Simulation summary

compound & symmetry & case & method & r_min(Ga–Te), charge state q = +1 [angstrom] & off-center displacement of Ga (charge state +1) [angstrom] \\
\hline
ordered Mg0.75Cd0.25Te & P-43m & Ga atom occupying a Cd lattice site, an ordered alloy & DFT-HSE06 & 2.65 & 0.01 \\